r²SCAN-D4//rev-vdW-DF2 run on sublimation Zn2(C6H12NS2)4(s) → Zn2(C6H12NS2)4(g) (C6H12NS2 has SMILES CCN(C(=S)[S-])C(C)C), molecular solid, P21/c, 2 f.u. per primitive cell (remark: the same calculation in rev-vdW-DF2 missed its lab check on differences between like compounds) finished: electronic sublimation energy (no vibrational corrections) = 225.9 kJ mol⁻¹, Δ_subH at 298 K = 224.3 kJ mol⁻¹, D4 dispersion correction to the static sublimation energy = 140.6 kJ mol⁻¹
r²SCAN-D4//rev-vdW-DF2 run on solid Sn(C7H15N2O)2 (C7H15N2O has SMILES CN(C)C([O-])=NC(C)(C)C), molecular crystal, space group P-1, 2 formula units per primitive cell (remark: the same calculation in rev-vdW-DF2 missed its lab check on differences between like compounds) finished: electronic sublimation energy (no vibrational corrections) = 112.4 kJ mol⁻¹, Δ_subH at 298 K = 107.4 kJ mol⁻¹, D4 dispersion correction to the static sublimation energy = 74.0 kJ mol⁻¹
r²SCAN-D4//rev-vdW-DF2 run on solid W(iPr-amd)(C5Me5)(CO)2, molecules packed in space group P212121, Z(primitive) = 4 (remark: the same calculation in rev-vdW-DF2 missed its lab check on differences between like compounds) finished: electronic sublimation energy (no vibrational corrections) = 125.6 kJ mol⁻¹, enthalpy of sublimation at 298 K, estimated as the static sublimation energy minus 2RT = 120.6 kJ mol⁻¹, D4 dispersion correction to the static sublimation energy = 80.9 kJ mol⁻¹
rev-vdW-DF2 run on sublimation 1/2 Ga2(hmds)2(Me)2(NH2)2(s) → GaC7H23N2Si2(g), molecular solid, P21/c, 2 f.u. per primitive cell (remark: this method missed its lab check on differences between like compounds; this functional's sublimation energies depend on the pseudopotentials) finished: electronic sublimation energy (no vibrational corrections) = 164.1 kJ mol⁻¹, enthalpy of sublimation at 298 K, estimated as the static sublimation energy minus 2RT = 159.2 kJ mol⁻¹
r²SCAN-D4//rev-vdW-DF2 run on sublimation 2 In(C4H7)3(s) → In2C24H42(g) (C4H7 has SMILES C=C([CH2-])C), P21/c chain phase, primitive cell of 4 formula units (remark: the same calculation in rev-vdW-DF2 missed its lab check on differences between like compounds) finished: electronic sublimation energy (no vibrational corrections) = 187.6 kJ mol⁻¹, enthalpy of sublimation at 298 K, estimated as the static sublimation energy minus 2RT = 182.7 kJ mol⁻¹
r²SCAN-D4//rev-vdW-DF2 run on solid Nb(acac)(OMe)3Cl, molecular crystal, space group Pbca, 8 formula units per primitive cell (remark: the same calculation in rev-vdW-DF2 missed its lab check on differences between like compounds) finished: electronic sublimation energy (no vibrational corrections) = 116.9 kJ mol⁻¹, enthalpy of sublimation at 298 K, estimated as the static sublimation energy minus 2RT = 111.9 kJ mol⁻¹, D4 dispersion correction to the static sublimation energy = 58.8 kJ mol⁻¹
r²SCAN-D4//rev-vdW-DF2 run on sublimation 1/2 Al2(C8H15N2)2(Me)4(s) → AlC10H21N2(g) (C8H15N2 has SMILES CC(C)(C)N=C1CCC[N-]1), molecular solid, P21/c, 4 f.u. per primitive cell (remark: the same calculation in rev-vdW-DF2 missed its lab check on differences between like compounds) finished: electronic sublimation energy (no vibrational corrections) = 112.0 kJ mol⁻¹, enthalpy of sublimation at 298 K, estimated as the static sublimation energy minus 2RT = 107.0 kJ mol⁻¹
PBE0-D4//rev-vdW-DF2 run on sublimation Li2(hmds)2(C4H10O)2(s) → Li2(hmds)2(C4H10O)2(g) (C4H10O has SMILES CCOCC), molecular solid, P-4n2, 2 f.u. per primitive cell (remark: the same calculation in rev-vdW-DF2 missed its lab check on differences between like compounds) finished: electronic sublimation energy (no vibrational corrections) = 125.1 kJ mol⁻¹, enthalpy of sublimation at 298 K, estimated as the static sublimation energy minus 2RT = 120.1 kJ mol⁻¹, D4 dispersion correction to the static sublimation energy = 144.8 kJ mol⁻¹
PBE0-D4//rev-vdW-DF2 run on solid Zn(Et)2, molecular solid, I41md, 2 f.u. per primitive cell (remark: the same calculation in rev-vdW-DF2 missed its lab check on differences between like compounds) finished: electronic sublimation energy (no vibrational corrections) = 63.7 kJ mol⁻¹, Δ_subH at 298 K = 59.4 kJ mol⁻¹, D4 dispersion correction to the static sublimation energy = 61.3 kJ mol⁻¹
r²SCAN-D4//rev-vdW-DF2 run on solid Ru(C10H14)(acac)2 (C10H14 has SMILES CC1=CCC2C=CCC1C2), molecular solid, P21/c, 4 f.u. per primitive cell (remark: the same calculation in rev-vdW-DF2 missed its lab check on differences between like compounds) finished: electronic sublimation energy (no vibrational corrections) = 119.0 kJ mol⁻¹, enthalpy of sublimation at 298 K, estimated as the static sublimation energy minus 2RT = 114.0 kJ mol⁻¹, D4 dispersion correction to the static sublimation energy = 83.5 kJ mol⁻¹
r²SCAN-D4//rev-vdW-DF2 run on solid Mo(C16H20)(Me)2 (C16H20 has SMILES CC(C)(c1ccc[cH-]1)C(C)(C)c1ccc[cH-]1), P21/c molecular solid, 4 f.u. in each primitive cell, hypothetical packing borrowed from the analogous tungsten compound (remark: the same calculation in rev-vdW-DF2 missed its lab check on differences between like compounds) finished: electronic sublimation energy (no vibrational corrections) = 103.9 kJ mol⁻¹, enthalpy of sublimation at 298 K, estimated as the static sublimation energy minus 2RT = 98.9 kJ mol⁻¹, D4 dispersion correction to the static sublimation energy = 71.4 kJ mol⁻¹
r²SCAN+rVV10//rev-vdW-DF2 run on sublimation 1/3 Cu3(C5HF6N2)3(s) → CuC5F6HN2(g) (C5HF6N2 has SMILES FC(F)(F)c1cc(C(F)(F)F)[n-]n1), molecular solid, P-1, 2 f.u. per primitive cell (remark: the same calculation in rev-vdW-DF2 missed its lab check on differences between like compounds) finished: electronic sublimation energy (no vibrational corrections) = 337.3 kJ mol⁻¹, Δ_subH at 298 K = 328.9 kJ mol⁻¹